Simulation summary

Q: What does G0W0 with spin-orbit coupling give for Bi8As8O23 (space group P1, triclinic)?
A: The computed bandgap energy is 2.91 eV.

Q: What does DFT-HSE06 give for KAcMnWO6 (space group Pc, monoclinic)?
A: The computed bandgap energy is 3.27 eV.

Task: estimate the DFT-HSE06 result for Cs2Zn2HfSeS4 (space group C2/c, monoclinic).
Answer: computed bandgap energy 1.46 eV

Task: estimate the r²SCANh result for InSiO3 (space group C2/c, monoclinic).
Answer: computed bandgap energy 3.62 eV

Q: What does DFT-r2SCAN give for intermetallic Hf2CoBi (space group P4/nmm, tetragonal)?
A: The computed bandgap energy is 0.00 eV.

Q: What does HSE06+D3 give for ZnBeS2 (zinc beryllium sulfide) (space group I-42d, tetragonal)?
A: The computed bandgap energy is 4.04 eV.

Task: estimate the DFT-HSE06 result for ordered Mg0.25Cd0.5Zn0.25Te (space group I-4, tetragonal).
Answer: computed bandgap energy 2.08 eV

Task: estimate the DFT-r2SCAN result for molybdenum digermanide (space group P6_222, hexagonal) (no spin).
Answer: computed bandgap energy 0.00 eV
Experimentally, MoGe2 (phase not stated) has a band gap of 0 eV (metallic, no gap).

Q: What does DFT-r2SCAN give for Co3BeSi2 (cobalt beryllium silicide) (space group P2_12_12_1, orthorhombic)?
A: The computed bandgap energy is 0.00 eV.

Task: estimate the r²SCAN+rVV10 result for intermetallic NaLi2Ti2Ga3 (space group P4/nmm, tetragonal) (no spin).
Answer: computed bandgap energy 0.00 eV

Task: estimate the DFT-HSE06 result for SrSc2S4 (strontium scandium sulfide) (space group Cmcm, orthorhombic).
Answer: computed bandgap energy 1.80 eV

Task: estimate the DFT-r2SCAN result for Ta2Co3Ge (tantalum cobalt germanide) (space group P6_3/mmc, hexagonal).
Answer: computed bandgap energy 0.00 eV

Q: What does DFT-r2SCAN give for PrWN3 (praseodymium tungsten nitride) (space group R3c, rhombohedral) (remark: 4f levels left out)?
A: The computed bandgap energy is 1.61 eV.

Task: estimate the DFT-r2SCAN result for ZrRu2Si2 (zirconium ruthenium silicide) (space group I4/mmm, tetragonal).
Answer: computed bandgap energy 0.00 eV

Task: estimate the DFT-HSE06 result for α-quartz-type gallium arsenate (space group P3_121, trigonal).
Answer: computed bandgap energy 5.42 eV

Q: What does DFT-PBEsol give for Rh2WO6 (rhodium tungsten oxide) (space group P-31m, trigonal)?
A: The computed bandgap energy is 0.00 eV.

Task: estimate the DFT-r2SCAN result for LiCuSi2B12 (space group Pc).
Answer: computed bandgap energy 1.61 eV

Q: What does DFT-r2SCAN give for BiAl(BO3)2 (space group R-3, rhombohedral)?
A: The computed bandgap energy is 4.76 eV.

Task: estimate the DFT-HSE06 result for TiGe2O6 (space group P321, trigonal).
Answer: computed bandgap energy 4.14 eV

Q: What does DFT-r2SCAN give for K2Ge2O3 (space group I2_13, cubic)?
A: The computed bandgap energy is 1.98 eV.

Task: estimate the DD-RSH-CAM result for LiBS2 (space group I-42d).
Answer: computed bandgap energy 3.96 eV

Q: What does DFT-HSE06 give for HgSbP (space group P3m1, trigonal)?
A: The computed bandgap energy is 0.00 eV.

Q: What does GW (G₀W₀@HSE06) give for ordered Ca4Mg0.5Cd1.5As2Te3 (space group Pm, monoclinic) (start: HSE06)?
A: The computed bandgap energy is 2.14 eV.

Q: What does DFT-HSE06 give for AlF4 (space group I41/amd)?
A: The computed bandgap energy is 7.07 eV.